## BeZnS2 (Pmn21)
DD-RSH-CAM results
theoretical direct gap E_g,dir: 4.522 eV

## Ca₄AsSe₂Cl (I4/mmm, no. 139), at the lattice parameters of Ca₄AsS₂Cl
DD-r²SCANH results
theoretical direct gap E_g,dir: 2.455 eV

## In₂GaBP₄ (Pm, no. 6)
HSE06 hybrid DFT results
theoretical direct gap E_g,dir: 1.131 eV

## ZnHgSi₂P₄ (I-4, no. 82)
r²SCAN+D3(BJ) results
theoretical direct gap E_g,dir: 1.832 eV